Simulation summary

We ran DFT (r2SCAN) on Na-site Pb in rhombohedral Cs3Na3As2 (space group R-3m) (sublattice concentration 1/12) and found that its lattice parameter a is 6.728 Å, its c-axis lattice parameter is 24.88 Å and its ΔV/V (per-atom volumes) is -0.346 %.

We ran DFT (PBEsol) on the (100) surface plane of tetragonal CaCo2P2 (space group I4/mmm) (5.7 Å slab) and found that its surface energy per unit area is 1.61 J/m2.

When rhombohedral CsTlO2 (space group R-3m) is calculated with DFT (r2SCAN), the computed max. energy gap near EF is 1.353 eV and the computed occupied-unoccupied gap is 1.353 eV.

We ran DFT (PBEsol) on the (11-20) surface plane of rhombohedral Hf2AlN (space group R-3m) (6.3 Å slab) and found that its N(E) within ~0.2 eV of EF is 0.579 states/eV per atom.

When orthorhombic Zn6S5Se (space group C222) is calculated with AM05, the volume is 20.2 Å³ per atom.

When Mg substituting for W in WAl5 (space group P6322) (1 in 8) is calculated with DFT (PBEsol), the substitutional energy is 2.05 eV.

We ran HSE06+D3(BJ) on monoclinic ZrTe2S (space group P21/m) and found that its computed bandgap is 0.00 eV.

We ran hybrid DFT (HSE06) on the (100) surface plane of tetragonal LaGa3Al (space group I4mm) (9.0 Å slab) and found that its computed bandgap is 0.00 eV.

When neutral antisite Hf on the Sc sublattice in tetragonal ScHfCu (space group I4mm) (simulation box of 27 atoms) is calculated with DFT (PBEsol), the N(E) within ~0.4 eV of EF is 1.082 states/eV per atom.

When the (100) surface plane of orthorhombic Rb2VCl3F (space group Immm) (10.5 Å slab) is calculated with AM05 (remark: not the ground state; doubtful: it includes the strain energy of another functional's geometry), the surface energy per unit area is 0.31 J/m2.

When monoclinic Pt2Pd2Ni5 (space group C2/m) is calculated with DFT (r2SCAN), the volume is 12.7 Å³ per atom.

When a neutral missing Ru atom in trigonal Ru2BiO6 (space group P-31m) (vs. pure elements, 27 atoms/cell) is calculated with SevenNet-0 (machine-learned potential), the formation enthalpy is 2.88 eV.

When the (0001) surface of Zr3N2 (space group R-3c) (5.2 Å film) is calculated with optB88-vdW (remark: doubtful: it includes the strain energy of another functional's geometry), the surface energy per unit area is 2.62 J/m2.

When C substituting for B in YRh3B2 (space group P6/mmm) (1 in 12) is calculated with hybrid DFT (HSE06), the N(E) within ~0.4 eV of EF is 0.298 states/eV per atom.

When Se substituting for P in Al4N3P (space group P3m1) (1 in 4) is calculated with DFT (LDA), the N(E) within ~0.4 eV of EF is 0.111 states/eV per atom.

When Pt substituting for Ni in NiP2 (space group Pnnm) (1 in 8) is calculated with DFT (PBEsol), the N(E) within ~0.4 eV of EF is 0.227 states/eV per atom.

When Te-site Cl (next to 3 Cd and 1 Zn) in tetragonal Cd4ZnTe5 (space group I-4) (sublattice concentration 1/15) is calculated with hybrid DFT (HSE06), the computed max. energy gap near EF is 1.440 eV and the computed occupied-unoccupied gap is 0.000 eV. Experiment gives Cd0.8Zn0.2Te (alloy, F-43m) an optical gap of 1.57 eV (300 K, transmission cut-on energy, optical transmission).

We ran DFT (PBEsol) on the (100) surface plane of tetragonal V8Ir (space group I4/mmm) (4.4 Å slab) and found that its surface energy per unit area is 3.31 J/m2.

When P-site Bi (site 1 of 4) in black ZnP2 (sublattice concentration 1/32) is calculated with PET-OMat-S (machine-learned potential), the substitutional energy is 1.77 eV.

When the (100) surface of MgYSn2 (space group I4/mmm) (9.0 Å film) is calculated with SCAN+rVV10 (remark: doubtful), the N(E) within ~0.2 eV of EF is 0.684 states/eV per atom.

When the (010) surface plane of monoclinic IrSb2 (space group P21/c) (6.6 Å slab) is calculated with DFT (r2SCAN), the nearest-neighbor distance averaged over all atoms is 2.583 Å, the extent of the slab's atomic coordinates along the surface normal is 5.172 Å and the minimum interatomic distance is 2.537 Å.

We ran MACE-MPA-0+D3(BJ) (machine-learned potential) on Cl-site O (4-fold site) in tetragonal Rb2AgBiCl6 (space group I4/m) (sublattice concentration 1/18) and found that its substitutional energy is 1.05 eV.

We ran PET-OMat-S (machine-learned potential) on the (110) surface plane of tetragonal Sc5RhIn4 (space group P4/mmm) (8.9 Å slab) and found that its surface energy per unit area is 1.00 J/m2.

We ran TM on Na substituting for Ta (site 2 of 2) in 6R-TaS2 (space group R3m) (1 in 8) (remark: doubtful: it includes the strain energy of another functional's geometry) and found that its substitutional energy is 3.90 eV.

When Cu-site Ir in tetragonal CuAlTe2 (space group I-42d) (sublattice concentration 1/8) is calculated with MACE-MPA-0+D3(BJ) (machine-learned potential), the substitutional energy is 1.70 eV.

When neutral antisite Au on the Ag sublattice in orthorhombic Au3Ag (space group Pmm2) (simulation box of 32 atoms) is calculated with DFT (r2SCAN), the reflectivity at 589 nm is 78.92 %, the index of refraction n for 589 nm light is 0.646, the Im(ñ) at 589 nm is 3.090, the index of refraction n for 193 nm light is 1.379 and the Im(ñ) at 193 nm is 1.330.

We ran hybrid DFT (HSE06) on hexagonal NaICl2 (space group P63/mmc) and found that its me* is 0.58 m_e.

We ran LAK on trigonal YTlGeBr6 (space group P312) and found that its computed max. energy gap near EF is 3.657 eV and its computed occupied-unoccupied gap is 3.657 eV.

We ran MS0 on Pt-site Ni in cubic LaPt4Ag (space group F-43m) (sublattice concentration 1/16) and found that its N(E) within ~0.4 eV of EF is 0.610 states/eV per atom.

When P substituting for Se in Co3Se4 (space group I41/amd) (1 in 16) is calculated with DFT (LDA) (remark: doubtful: it includes the strain energy of another functional's geometry), the substitutional energy is 0.15 eV.

We ran hybrid DFT (HSE06) on rhombohedral RuPt (space group R-3m) and found that its N(E) within ~0.2 eV of EF is 0.910 states/eV per atom and its Fermi-surface average of vF is 6.355 10⁵ m/s.

We ran DFT (r2SCAN) on monoclinic Sn6Se3S2 (space group C2/m) and found that its ΔEf is -0.28 eV per atom.